Relaxed structures from a DFT study of the aqueous cleavage of the Ti-O bond of TiF3-OTi(OH)3 (a cluster model of TiO2) by HF2⁻; 3 further explicit waters

They can include metastable forms and fragments. Learned potentials proposed many of the starting structures.

An intermediate (5 F, 10 H, 7 O and 2 Ti atoms, charge -1, singlet), relaxed in B3LYP-D4 in a continuum of water:
24
pbc="F F F"
O 0.518 2.012 0.127
Ti -0.065 0.73 1.521
O 1.336 0.409 2.625
O -1.504 1.415 2.408
O -0.399 -0.759 0.706
Ti 0.525 -2.494 0.295
F 1.427 -4.064 -0.092
F -0.767 -2.841 -0.99
F -0.483 -3.322 1.613
F 1.557 -1.561 -1.012
F 1.848 -2.038 1.588
O -2.362 -0.086 -1.231
O -1.391 2.427 -1.557
O 2.481 0.933 -1.155
H -0.217 2.258 -0.54
H 1.75 -0.464 2.428
H -2.418 1.11 2.291
H -2.054 3.06 -1.24
H -1.7 -0.452 -0.606
H 2.551 1.187 -2.088
H 2.183 -0.009 -1.158
H 1.311 1.667 -0.417
H -1.825 1.534 -1.499
H -2.302 -0.651 -2.017

An intermediate (5 F, 10 H, 7 O and 2 Ti atoms, charge -1, singlet), relaxed in B3LYP-D4 in a continuum of water:
24
pbc="F F F"
O -0.571 1.024 -2.031
Ti -0.618 0.939 -0.171
O 1.593 0.737 -0.205
O -2.305 1.62 0.179
O -0.77 -0.784 0.069
Ti -0.072 -2.417 0.846
F 0.676 -3.933 1.631
F -0.029 -3.204 -0.859
F -1.783 -3.046 1.168
F 1.713 -1.751 0.543
F -0.035 -1.508 2.531
O 0.094 3.045 -0.095
O 0.3 -1.455 -3.043
O -0.126 1.07 1.956
H 0.002 -0.576 -2.721
H 1.955 0.833 -1.1
H -2.84 1.245 0.896
H 0.177 -2.051 -2.279
H -0.417 3.648 0.469
H -0.026 0.154 2.319
H 0.679 1.555 2.196
H -0.412 1.86 -2.494
H 1.788 -0.199 0.066
H 1.027 3.195 0.128

An intermediate (5 F, 10 H, 7 O and 2 Ti atoms, charge -1, singlet), relaxed in B3LYP-D4 in a continuum of water:
24
pbc="F F F"
O -0.526 2.542 0.038
Ti 0.703 1.388 -0.663
O 0.506 1.637 -2.476
O 1.09 0.74 1.468
O -0.72 -0.099 -0.564
Ti -2.308 -0.634 0.588
F -1.276 -0.177 2.121
F -3.21 -1.056 -0.967
F -3.73 -1.135 1.642
F -2.861 1.16 0.503
F -1.549 -2.362 0.657
O 1.16 -2.546 0.36
O 2.276 2.337 -0.462
O 1.919 -0.4 -1.023
H -1.436 2.216 0.205
H -0.352 1.872 -2.862
H 0.252 0.371 1.84
H 1.664 -1.23 -0.525
H 0.182 -2.522 0.461
H -0.586 -0.744 -1.275
H 2.871 -0.275 -0.887
H 2.835 2.289 0.328
H 1.743 0.028 1.548
H 1.352 -3.401 -0.055

An intermediate (5 F, 10 H, 7 O and 2 Ti atoms, charge -1, singlet), relaxed in B3LYP-D4 in a continuum of water:
24
pbc="F F F"
O 1.343 0.118 -2.497
Ti -1.129 -1.547 -0.274
O -2.16 -3.046 -0.439
O -2.118 -0.286 -1.139
O 0.398 0.383 -0.016
Ti -0.14 2.355 0.92
F -0.893 1.224 2.209
F 0.723 3.071 -0.536
F -0.635 3.907 1.697
F 1.486 2.223 1.819
F -1.694 2.184 -0.111
O 0.387 -2.106 -1.241
O 2.4 -0.386 1.556
O -1.014 -1.441 1.545
H 0.746 0.432 -3.193
H -2.514 -3.349 -1.291
H 2.089 -1.013 2.228
H -2.036 0.652 -0.858
H 1.153 -0.006 0.517
H -0.947 -0.548 1.946
H 0.763 0.496 -0.937
H 1.041 -0.8 -2.29
H 2.357 0.488 1.988
H 0.394 -3.005 -1.603

An intermediate (5 F, 10 H, 7 O and 2 Ti atoms, charge -1, singlet), relaxed in B3LYP-D4 in a continuum of water:
24
pbc="F F F"
O 2.113 1.197 1.898
Ti 1.471 -0.018 0.707
O 1.668 -1.578 2.191
O 3.034 -0.45 -0.122
O 0.678 1.037 -0.589
Ti -0.74 1.303 -1.647
F -1.995 1.149 -0.205
F -0.906 3.144 -1.569
F 0.15 1.416 -3.271
F -1.078 -0.543 -2.003
F -0.63 -2.535 1.964
O -0.496 0.069 1.717
O -2.636 1.496 -2.928
O 0.494 -1.729 -0.205
H 1.892 -1.247 3.075
H 3.115 -1.01 -0.909
H -0.799 -0.856 1.915
H 0.799 -2.094 2.276
H 1.635 1.561 2.659
H -1.165 0.459 1.105
H -3.255 2.19 -2.649
H -0.057 -2.211 0.476
H -0.126 -1.433 -0.913
H -3.165 0.684 -2.973

The products' complex (5 F, 10 H, 7 O and 2 Ti atoms, charge -1, singlet), relaxed in B3LYP-D4 in a continuum of water:
24
pbc="F F F"
O -0.313 -0.837 -1.55
Ti -0.93 -1.881 0.252
O -1.402 0.112 0.827
O -0.123 -3.388 -0.424
O -2.603 -2.067 -0.481
Ti 1.461 2.505 -0.348
F 1.571 0.955 -1.474
F 3.33 2.678 -0.373
F 1.655 1.29 1.142
F 1.279 3.937 0.816
F 1.327 3.608 -1.836
O -0.463 2.203 -0.303
O 1.035 -1.22 0.883
O -1.265 -2.439 1.968
H -1.041 -0.432 -2.047
H -1.374 0.278 1.781
H 1.257 -0.254 0.98
H -3.271 -1.372 -0.366
H 1.781 -1.635 0.425
H -1.019 0.945 0.365
H -1.017 2.964 -0.071
H 0.287 -3.388 -1.304
H 0.411 -0.157 -1.51
H -0.572 -2.405 2.647

The reactants' complex (5 F, 10 H, 7 O and 2 Ti atoms, charge -1, singlet), relaxed in B3LYP-D4 in a continuum of water:
24
pbc="F F F"
O 1.908 0.526 -3.626
Ti 1.32 0.335 -1.907
O 1.634 1.883 -1.039
O 2.126 -1.061 -1.098
O -0.497 0.014 -1.848
Ti -1.89 -0.166 -0.748
F -3.199 -0.37 -2.014
F -2.25 1.615 -0.41
F -1.754 -1.967 -0.354
F 0.861 2.079 1.464
F 2.394 0.82 2.664
O 1.51 -1.475 1.513
O -0.71 0.024 1.01
O -3.578 -0.375 0.785
H 2.081 -0.226 -4.215
H 1.374 2.021 -0.088
H 1.977 -1.286 -0.143
H 1.614 -2.305 2.003
H -0.035 -0.676 1.184
H 1.942 -0.773 2.05
H -0.227 0.878 1.165
H 1.712 1.417 2.136
H -4.275 0.298 0.734
H -4.038 -1.23 0.781
